t-phase (P42/nmc) Hf$_{0.5}$Zr$_{0.5}$O$_{2}$ with Al and Ti dopants on 6.25% and 3.12% of the cation sites and compensating vacancies on 1.56% of the O sublattice (fully relaxed, single Zr$_{15}$Hf$_{14}$Al$_{2}$TiO$_{63}$ SQS) was studied in r2SCAN+rVV10 (remark: the tetragonal cell is distorted, and is tetragonal only on average), where its mean net Bader charge of Al equals 2.58 e, its mean net Bader charge of Hf equals 2.73 e, its mean net Bader charge of Zr equals 2.69 e, its mean net Bader charge of Ti equals 2.35 e and its mean net Bader charge of O equals -1.37 e.